Computed values

Task: estimate the GLLB-SC result for a sheet of Mo4Te3SSe4.
Answer: hole eff. mass (directional harmonic avg.) 0.638 mₑ

Q: What does DFT-LDA give for a sheet of W2MoS4Se2 (Cm) (1 layer)?
A: The hole eff. mass (directional harmonic avg.) is 0.516 mₑ.

Q: What does GGA-PBE give for InAl5Y2N8 (R-3m)?
A: The hole eff. mass (directional harmonic avg.) is 0.679 mₑ.

Q: What does GGA-PBE give for BaPb2Zn3O6 (C2) (remark: doubtful)?
A: The hole eff. mass (directional harmonic avg.) is 3.047 mₑ.